Calculated properties

Q: What does r2SCAN+rVV10 give for LiCu2ZnTe4 [#121]?
A: The theoretical density is 5.59 g/cm³, the energy relative to competing phases is 146 meV per atom, the cohesive energy of the solid is 2.94 eV/atom and the total DOS at the Fermi energy is 0.78 per eV per atom.

Task: estimate the DFT-r2SCAN result for CaNiCo2O6 [#8].
Answer: theoretical density 4.67 g/cm³, energy relative to competing phases -18 meV per atom and cohesive energy of the solid 5.02 eV/atom

Q: What does DFT-r2SCAN give for TlLaSn3Se5 [#160]?
A: The theoretical density is 6.07 g/cm³, the energy relative to competing phases is 45 meV per atom and the cohesive energy of the solid is 3.73 eV/atom.

Task: estimate the DFT-r2SCAN result for K3Pb5ThF17 [P1].
Answer: theoretical density 6.65 g/cm³, energy relative to competing phases 9 meV per atom and cohesive energy of the solid 4.49 eV/atom

As measured, NaIO4 (I41/a) has a density of 4.174 g/cm³ (H0_4, tetragonal).
Q: What does r2SCAN+rVV10 give for scheelite-type NaIO4?
A: The theoretical density is 4.38 g/cm³, the energy relative to competing phases is 107 meV per atom and the cohesive energy of the solid is 3.08 eV/atom.

Q: What does DFT-r2SCAN give for Re5Al3 [#129]?
A: The theoretical density is 14.83 g/cm³, the energy relative to competing phases is 7 meV per atom, the cohesive energy of the solid is 6.37 eV/atom and the total DOS at the Fermi energy is 0.39 per eV per atom.

When AlB2 (hexagonal, P6/mmm) is measured, the density is 3.19 g/cm³ (X-ray).
Task: estimate the DFT-r2SCAN result for AlB2 [#141].
Answer: theoretical density 3.24 g/cm³, energy relative to competing phases 168 meV per atom, cohesive energy of the solid 5.22 eV/atom and total DOS at the Fermi energy 0.14 per eV per atom

Q: What does r2SCAN+rVV10 give for CsAgCuVTe4 [#40]?
A: The theoretical density is 5.54 g/cm³ and the cohesive energy of the solid is 3.38 eV/atom.

Task: estimate the r2SCAN+rVV10 result for GaCCl6F [P-1].
Answer: theoretical density 2.27 g/cm³, energy relative to competing phases 30 meV per atom and cohesive energy of the solid 3.13 eV/atom

Q: What does r2SCAN+rVV10 give for Os3O8Br2 [#139]?
A: The theoretical density is 6.89 g/cm³, the energy relative to competing phases is 37 meV per atom, the cohesive energy of the solid is 4.87 eV/atom and the total DOS at the Fermi energy is 0.46 per eV per atom.

Task: estimate the DFT-r2SCAN result for Zn7O6S [#173].
Answer: theoretical density 5.48 g/cm³, energy relative to competing phases 34 meV per atom and cohesive energy of the solid 3.67 eV/atom

Q: What does DFT-r2SCAN give for HfSiOTe3 [#65]?
A: The theoretical density is 6.00 g/cm³, the energy relative to competing phases is 166 meV per atom and the cohesive energy of the solid is 4.56 eV/atom.